DFT results

monoclinic Al4HfZrN4 (P2/m) | r2SCAN+D3(BJ) | volume 11.4 A^3/atom
tetragonal CaCuPtSi2 (I-4m2) | DFT (PBEsol) | volume 16.5 A^3/atom
trigonal MgCd7SSe7 (P3m1) | DFT (LDA) | volume 26.7 A^3/atom
InAl4N5 (I-4) | DFT (LDA) | volume 11.1 A^3/atom
orthorhombic YScIn2N4 (Pmm2), uniaxially strained by -2% along [001] | PET-OMat-S+D3(BJ) (machine-learned potential) | volume 12.6 A^3/atom
tetragonal V4C (I41/amd) | PET-OMAD-S (machine-learned potential) | volume 11.5 A^3/atom
monoclinic CsRbHfCl2I4 (Cm) | r2SCAN+D3(BJ) | volume 38.4 A^3/atom
rock-salt MgSe, uniaxially strained by -2.25% along [111] | DFT (r2SCAN) | volume 20.1 A^3/atom